According to HSEsol, the Ca-Pt-Ni-Ga compound CaPtNiGa2 (I-4m2) has a DOS within ~0.2 eV of E_F of 0.303 states/eV per atom.

According to r²SCAN, lead zinc telluride (PbZnTe2) (P3m1) (remark: doubtful: it includes the strain energy of another functional's geometry) has an E_form of -0.35 eV/atom.

At the HSE level, Mg4Sn3GeSb8 (P1) shows a calculated band gap E_g of 0.98 eV.

According to r²SCAN, InAl5As3Sb3 (P3m1) (-1.5% biaxial strain in the (11-20) plane) has a softest optical mode frequency at q = 0 (negative if unstable) of 34.06 cm-1.

According to HSE, SnSe2O6 (P21/c) (-2.4% biaxial strain in the (100) plane) has a calculated direct band gap of 5.312 eV, a ΔE vs. the undeformed cell of 3.041 meV per atom and a ⟨σ_∥⟩ (tension positive) of -1.335 GPa.

According to GGA-PBEsol, CdAlGeN3 (P21) has a B_0 of 175 GPa.

According to GGA-PBEsol, magnesium cadmium zinc oxide (MgCd2Zn3O6) (P3m1) has a softest optical mode frequency at q = 0 (negative if unstable) of 30.32 cm-1, an orientation-averaged phonon thermal conductivity at 300 K of 9.815 W/(m·K), a κ_ph(300 K) perpendicular to the c axis of 12.77 W/(m·K) and an average κ_L at 300 K (isotopically pure) of 10.32 W/(m·K).

According to HSE, PbBrI (C2/m) has a calculated band gap E_g of 3.14 eV.